Computed values

[PW91] HfNi₆Ge₃Si₃ in P6̄m2, no. 187: density of states within about 0.4 eV of the Fermi level = 0.547 states/eV per atom
[PBE] Hf₂ZrNbO₈ in Amm2, no. 38, +1.5% uniaxial strain along [100], other dimensions held (remark: doubtful): density of states within about 0.4 eV of the Fermi level = 0.301 states/eV per atom
[LDA] nickel in I4/mmm, no. 139 (remark: doubtful): density of states within about 0.4 eV of the Fermi level = 2.191 states/eV per atom
[PBEsol] Ti₆C₅ in C2/m, no. 12, on the lattice of Hf6C5: density of states within about 0.4 eV of the Fermi level = 0.498 states/eV per atom
[PBE] ZrNb₅N₆ in R32, no. 155, +1.5% biaxial strain in the (10-10) plane (remark: doubtful: the average over energy may be far from the value at the Fermi level itself, and can even change the other way): density of states within about 0.4 eV of the Fermi level = 0.294 states/eV per atom
[revTPSS] Ta6NbC7 in R-3m, at 3 GPa: density of states within about 0.4 eV of the Fermi level = 0.312 states/eV per atom
[PBEsol] Mn₅Fe₅B₄Si₂ in Cm, no. 8: density of states within about 0.4 eV of the Fermi level = 0.832 states/eV per atom, spin polarisation near the Fermi level = -4.82 %, largest spin moment on one atom = 1.887 μB
[PW91] TiTaNb5N7 in I4mm, at 2 GPa: density of states within about 0.4 eV of the Fermi level = 0.448 states/eV per atom
[PBEsol] LiFe₆Ge₃Si in R3m, no. 160, -3.6% uniaxial strain along [0001], other dimensions held: density of states within about 0.4 eV of the Fermi level = 0.781 states/eV per atom, spin polarisation near the Fermi level = -50.32 %, largest spin moment on one atom = 1.628 μB
[PW91] inverse spinel iron(II,III) oxide: density of states within about 0.4 eV of the Fermi level = 0.543 states/eV per atom, spin polarisation near the Fermi level = -58.35 %, largest spin moment on one atom = 3.445 μB [observed: ordered moment 3.6 μB (single crystal, for Fe, 298 K, B (octahedral) site, possibly 1.2% Ti, room temperature uncertain)]
[PBEsol] NbSi₇C₈ in P3m1, no. 156, -1.5% biaxial strain in the (0001) plane (remark: doubtful: the average over energy may be far from the value at the Fermi level itself, and can even change the other way): density of states within about 0.4 eV of the Fermi level = 0.134 states/eV per atom
[LDA] tantalum diselenide in Pa3̄, no. 205: density of states within about 0.4 eV of the Fermi level = 0.967 states/eV per atom, energy relative to the trigonal prismatic (2H) structure = 458.3 meV/atom